Computed values

interstitial oxygen in amorphous gallium zinc oxide (Ga:Zn = 5:1), at a site where it rests at charge 0 as a peroxide ion, with O bonded to Ga at 1.89 Å, and O bonded to Ga at 1.93 Å, Ga at 1.96 Å / HSE06 hybrid DFT (remark: a learned potential made the glass; not checked against measurements, and a related check on crystals missed; the RPA puts such levels lower in energy; one site in one model) / (0/2-) charge transition level below the CBM 1.31 eV
N occupying the oxygen site in amorphous 1:3:2 In-Ga-Zn oxide, original local environment of the O site: 1 Ga at 1.79 Å, 2 Zn at 1.94 and 2.10 Å, 1 In at 2.41 Å / DD-PBE0 (remark: a learned potential made the glass; not checked against measurements, and a related check on crystals missed; a single hole may be bound too weakly; one site in one model; includes a lasting rearrangement of the glass) / (+/0) charge transition level below the CBM 1.31 eV / (+/0) charge transition level above the VBM 2.65 eV
F on O's site in amorphous Ga-Zn oxide (Ga:Zn = 1:5), mean over sites / HSE06 hybrid DFT (remark: a learned potential made the glass; not checked against measurements; some of its traps are shallow in r2SCAN, and may ionise in a larger cell) / (+/-) charge transition level below the CBM -0.36 eV
interstitial hydrogen in amorphous gallium zinc oxide (Ga:Zn = 1:1), S6 (162-atom structural model) / HISS (remark: a learned potential made the glass; not checked against measurements) / level depth EC − ε(+1/-1) with each charge at its own most stable site (charge -1 limited to the hydride form) -0.08 eV / (+1/-1) charge transition level below the conduction band minimum, between the most stable site of each charge state -0.08 eV
oxygen vacancy in amorphous In–Ga–Zn–O (In:Ga:Zn = 2:3:1), S8 (174-atom structural model) / HSE06 (relaxed in HSE06) (remark: a learned potential made the glass; not checked against measurements; the RPA puts such levels lower in energy; corrected for the glass's own relaxation) / (+2/0) charge transition level below the conduction band minimum, between the most stable site of each charge state -0.02 eV
F occupying the oxygen site in amorphous 2:1:1 In-Ga-Zn oxide, 4-fold O site, pre-defect distances 1.91/1.95 Å to Zn and 2.18/2.28 Å to In / DD-PBE0 (remark: a learned potential made the glass; not checked against measurements; one site in one model; includes a lasting rearrangement of the glass) / (+/-) charge transition level below the CBM -0.76 eV
N occupying the oxygen site in amorphous 3:2:1 In-Ga-Zn oxide, at the oxygen site bound to gallium at 1.85 and 1.88 Å and to indium at 2.20 Å before defect formation / HSE06 hybrid DFT (remark: a learned potential made the glass; not checked against measurements, and a related check on crystals missed; the RPA puts such levels lower in energy; one site in one model) / (+/-) charge transition level below the CBM 0.61 eV
N_O in a-InGaZnO4, on O site, pre-defect bond distances to Ga/Zn/In = 1.89/1.95/2.12 Å / HSE06 (relaxed in HSE06) (remark: a learned potential made the glass; not checked against measurements, and a related check on crystals missed; one site in one model) / (0/-) charge transition level below the CBM 0.94 eV / (0/-) charge transition level above the VBM 1.50 eV
self-trapped holes (a peroxide at charge +2) in amorphous Ga2O3, on atoms within a few Å of an O site at the top of the valence band, originally bonded to Ga at 1.80 Å, Ga at 1.87 Å, Ga at 2.13 Å / HSE06 hybrid DFT (remark: a learned potential made the glass; not checked against measurements, and a related check on crystals missed; one site in one model) / (2+/0) charge transition level below the CBM 2.67 eV / (2+/0) charge transition level above the VBM 1.00 eV
O-site vacancy in 2:1 Ga:Zn amorphous oxide (cation atomic ratio), mean value over samples / HISS (remark: a learned potential made the glass; not checked against measurements) / (+2/0) charge transition level below the conduction band minimum, between the most stable site of each charge state 0.56 eV
N on O's site in amorphous In-Zn oxide (In:Zn = 1:2), at an O site originally bonded to Zn at 1.96 Å, In at 2.22 Å, In at 2.23 Å, In at 2.26 Å / DD-PBE0 (remark: a learned potential made the glass; not checked against measurements, and a related check on crystals missed; one site in one model) / (+/-) charge transition level below the CBM 1.17 eV / (+/-) charge transition level above the VBM 1.49 eV
oxygen interstitial defect in amorphous In-Ga-Zn oxide of metal composition In:Ga:Zn = 1:1:2, peroxide configuration when the defect charge is 0, one O coordinated by two Ga (1.97, 2.05 Å), the other by Ga (1.92 Å) and Zn (1.95 Å) / r2SCAN meta-GGA (remark: a learned potential made the glass; not checked against measurements, and a related check on crystals missed; a single hole may be bound too weakly; one site in one model; includes a lasting rearrangement of the glass) / (0/-) charge transition level below the CBM 0.44 eV / (-/2-) charge transition level below the CBM 0.85 eV / (0/-) charge transition level above the VBM 0.93 eV / (-/2-) charge transition level above the VBM 0.52 eV
an interstitial O2 molecule in amorphous In-Ga-Zn oxide (In:Ga:Zn = 4:1:1), at a site beside a void where it rests at charge 0 as a triplet O2 molecule, with O bonded to Zn at 2.33 Å, and O bonded to no metal / HSE06 (relaxed in HSE06) (remark: a learned potential made the glass; not checked against measurements, and a related check on crystals missed; one site in one model) / (0/2-) charge transition level below the CBM 0.40 eV / (0/-) charge transition level below the CBM 0.33 eV / (-/2-) charge transition level below the CBM 0.47 eV
N_O in a-In2O3, O site, d(O–In) = 2.06, 2.08, 2.19, 2.24 Å in the pristine structure / HSE06 (relaxed in HSE06) (remark: a learned potential made the glass; not checked against measurements, and a related check on crystals missed; one site in one model) / (+/0) charge transition level below the CBM 0.40 eV / (0/-) charge transition level below the CBM 0.77 eV / (+/-) charge transition level above the VBM 1.55 eV / (+/0) charge transition level above the VBM 1.74 eV / (0/-) charge transition level above the VBM 1.37 eV
interstitial O2 molecule in amorphous In-Ga-Zn oxide (In:Ga:Zn = 2:1:2), site: beside a void, form at q = 0: triplet O2, metal bonds: none on the first O, Zn at 2.32 Å on the second O / r2SCAN meta-GGA (remark: a learned potential made the glass; not checked against measurements, and a related check on crystals missed; one site in one model) / (0/2-) charge transition level below the CBM 0.43 eV
an O vacancy in amorphous In-Ga-Zn oxide (In:Ga:Zn = 5:1:3), mean over sites / DD-PBE0 (remark: a learned potential made the glass; not checked against measurements; leaves out sites that trap nothing, so probably too deep for the whole film; some of its traps are shallow in r2SCAN, and may ionise in a larger cell) / (2+/0) charge transition level below the CBM -0.06 eV / position of the +2/0 charge-state transition below the conduction band bottom, once each charge state has taken any downhill hop -0.30 eV / +2/0 thermodynamic charge-state transition level below the conduction band minimum, one site for both charges 0.10 eV